With optB86b-vdW, we obtain for BaCdSi [#129] a formation energy of -0.4 eV/atom.
Calculations on Ba2WMoO8 [I-4] with r2SCAN meta-GGA yield a formation energy of -2.8 eV/atom.
With r2SCAN+rVV10, we obtain for RaSn2Se5 [#55] a formation energy of -0.8 eV/atom.
Calculations on KBa6TiRu4O18 [P-3m1] with r2SCAN+rVV10 yield a formation energy of -2.4 eV/atom.
With r2SCAN meta-GGA, we obtain for Pb4SiS5 [#1] a formation energy of -0.5 eV/atom.
With vdW-DF-cx, we obtain for LiCu3Ti2O6 [#12] a formation energy of -2.1 eV/atom.
Calculations on Pb2CrO4 [P42/mbc] with r2SCAN meta-GGA yield a formation energy of -1.6 eV/atom.
Calculations on Ra5Sb4Te3 [#166] with r2SCAN+rVV10 yield a formation energy of -1.4 eV/atom.
Calculations on TiMoN2 [#166] with r2SCAN meta-GGA yield a formation energy of -1.1 eV/atom.
Calculations on Mg4Sn11Te16 [#123] with r2SCAN+rVV10 yield a formation energy of -0.4 eV/atom.
Calculations on NdCuGe [#109] with r2SCAN meta-GGA yield a formation energy of -0.7 eV/atom.
With r2SCAN+rVV10, we obtain for Cs3Al2H3F6 [#176] a formation energy of -2.5 eV/atom.
With r2SCAN+rVV10, we obtain for CaSiTe3 [#148] a formation energy of -0.7 eV/atom.
With r2SCAN+rVV10, we obtain for Hf3N4 [#166] a formation energy of -1.9 eV/atom.
Calculations on CaTh2N3F [#166] with r2SCAN+rVV10 yield a formation energy of -2.3 eV/atom.
Calculations on BeAl2C2 [#73] with HSEsol yield a formation energy of -0.1 eV/atom.
With r2SCAN+rVV10, we obtain for NbTe4 [#124] a formation energy of -0.4 eV/atom.
With r2SCAN meta-GGA, we obtain for Cs11La13N2Se3S20 [#6] a formation energy of -2.1 eV/atom.
With r2SCAN meta-GGA, we obtain for ordered W0.5Mo0.5Se0.5S1.5 [#62] a formation energy of -0.9 eV/atom.
With r2SCAN+rVV10, we obtain for Os3Ge3As4 [#166] (NM calculation) a formation energy of -0.1 eV/atom.
Calculations on GaAl5Se6 [C2/m] with r2SCAN+rVV10 yield a formation energy of -0.8 eV/atom.
With r2SCAN meta-GGA, we obtain for Cs3Pd2 [#148] a formation energy of 0.1 eV/atom.
With r2SCANh, we obtain for Tl4Sr8AlNb10ReO40 [P4/m] a formation energy of -2.8 eV/atom.
With r2SCAN+rVV10, we obtain for Li2C5O5·2H2O [#15] a formation energy of -1.1 eV/atom.